Pd6MgSb(201) (space group P4/mmm) was studied in r2SCAN meta-GGA, where its work function Φ equals 4.6 eV.
Within DFT (PBEsol), ThSi2(103) (space group I41/amd) is found to have a work function Φ of 4.0 eV.
The (112) surface of PdPt3 (space group I4/mmm) was studied in r2SCAN meta-GGA, where its work function Φ equals 5.6 eV.
Within r2SCAN meta-GGA, Rh7La3As4(111) (space group C2/m) is found to have a work function Φ of 3.6 eV.
Within r2SCAN meta-GGA, the (116) surface of TiGa2 (space group I41/amd) is found to have a work function Φ of 4.4 eV.
Within DFT (PBEsol), La3Si(210) (space group P42/n) is found to have a work function Φ of 3.0 eV.
Within r2SCAN meta-GGA, TaP(110) (space group I41md) is found to have a work function Φ of 4.0 eV.
The (21-30) surface of ZrTi2 (space group P6/mmm) was studied in DFT-LDA, where its work function Φ equals 4.2 eV.
Zn11La(210) (space group I41/amd) was studied in r2SCAN meta-GGA, where its work function Φ equals 4.1 eV.
CrSi2-type TaGe2(11-21) was studied in DFT (PBEsol), where its work function Φ equals 4.4 eV.
Within r2SCAN meta-GGA, CuRu4Ta3(111) (space group Pmmm) is found to have a work function Φ of 4.4 eV.
The (311) surface of CoGe2 (space group Cmce) (no spin) was studied in r2SCAN meta-GGA, where its work function Φ equals 4.7 eV.